Within r²SCAN+rVV10 with HSE06 band edges, the La$_2$Si$_2$O$_7$(001) [P2$_1$/c]/TiO$_2$(101) [P4$_2$/mnm] interface is found to have a ΔE$_v$ (film relative to the substrate) of -0.827 eV and a ΔE$_c$ (film relative to the substrate) of 2.75 eV.
C2/m Ga4GeO8(20-1) on P63mc MgTe(11-20), fit 4 was studied in r²SCAN+rVV10 with HSE06 band edges, where its ΔE$_v$ (film relative to the substrate) equals -2.55 eV and its ΔE$_c$ (film relative to the substrate) equals -1.41 eV.